First-principles data

1. alpha-SnO (space group P4/nmm), sheet, 5 layers: r2SCAN+D3(BJ) VBM depth below vacuum 4.27 eV; vs expt.: SnO (P4/nmm): ionisation energy = 4.65 eV (film, p-type, measured in air, photoelectron spectroscopy in air)
2. β-AlGaO3 (100), 5.9 Å thick layer: DFT (LDA) (remark: doubtful: it includes the strain energy of another functional's geometry) surface formation energy 1.11 J/m2
3. hexagonal InS (space group P63/mmc), two-dimensional crystal, 1-layer-thick film: DFT (LDA) theoretical band-gap energy 1.91 eV; vs expt.: bulk InS (β, orthorhombic, Pnnm): band gap = 2.07 eV (indirect)
4. tetragonal Na2SeO (space group P4/mmm), neutral Se vacancy (VSe), supercell of 32 atoms: DFT-PBE (remark: doubtful: the average over energy may be far from the value at the Fermi level itself, and can even change the other way) density of states within about 0.4 eV of the Fermi energy 0.497 states/eV per atom